Simulation summary

Calculations on CH3 on the Mo/Si-terminated (110) surface of tetragonal MoSi2 with detailed balance with unit sticking on rev-vdW-DF2 (remark: this method missed its lab check on binding energies) yield a base-10 logarithm of the desorption rate constant in s⁻¹ at 200 °C of -4.0, a base-10 logarithm of the desorption rate constant in s⁻¹ at 300 °C of -0.4 and a base-10 logarithm of the desorption rate constant in s⁻¹ at 400 °C of 2.1.
With r2SCAN, we obtain for an O vacancy with one H 3.1 Å away (charge 0; as H on metal; the missing O was bonded to 2 Ga and 1 Zn; the metals nearest to the vacant site are In at 1.9 Å, Zn at 2.2 Å, Ga at 2.7 Å, In at 3.0 Å and Ga at 3.1 Å) in amorphous In-Ga-Zn oxide (In:Ga:Zn = 1:1:2) (remark: not checked against measurements; a learned potential made the glass; it may ionize in a larger cell; this form is never the stable one in HSE06) an rms EPR linewidth ΔB_rms (whole pattern, In, Ga and H hyperfine structure) of 412.5 mT, a square root of the second central moment of the full EPR spectrum due to In, Ga and H hyperfine interactions without the nucleus contributing most of 11.3 mT and a spin participation number divided by the number of atoms in the cell (N ≈ 160) of 0.043.
With HSE06 ΔSCF on r2SCAN geometries, we obtain for an O atom (neighbours In at 2.13 Å (which has 6 O), In at 2.24 Å (5 O), In at 2.25 Å (5 O), In at 2.31 Å (5 O); 2.89 Å from the defect) at an O vacancy holding two H (charge 0; as two H on metals; the missing O was bonded to 3 In; nearest metals In at 2.0 Å, In at 2.1 Å, In at 2.2 Å, In at 3.3 Å and Zn at 3.3 Å) in amorphous oxide of In and Zn in the atomic ratio 5:1 (remark: not checked against measurements; a learned potential made the glass) an O 1s core-level shift (CLS) from the mean O binding energy in the pristine film of 0.16 eV.
Calculations on an O atom (bonded to 2 Ga and 1 Zn; 3.31 Å from the defect) at an O vacancy holding one H (charge -1; as H on metal; the missing O was bonded to 1 Ga and 2 Zn; nearest metals Zn at 1.2 Å, Zn at 1.8 Å, Ga at 1.9 Å, Zn at 3.3 Å and Ga at 3.8 Å) in amorphous InGaZnO4 of low density (5.53 g/cm³) with r2SCAN (remark: not checked against measurements; a learned potential made the glass; it may ionize in a larger cell; metals trap two of the electrons, and in HSE06 such forms are almost never as stable as charge +1; without the cell's charged background, about 0.2 eV higher per unit of positive charge; with the core hole its sign may differ) yield a ΔE_B(O 1s, initial state) with respect to the pristine-film O average of -0.42 eV and an O 1s binding energy shift in the initial-state approximation, relative to the same atom without the defect of -0.16 eV.